First-principles data

AlNiPdRh (F-43m); r2SCAN; formation energy: -0.53 eV per atom
AgCa2Cu (Amm2); r2SCAN; formation energy: -0.19 eV per atom
AcO6ScW (P-31c); r2SCAN; formation energy: -3.25 eV per atom
Ba3SrAu3 (P21/m); r2SCAN; formation energy: -0.67 eV per atom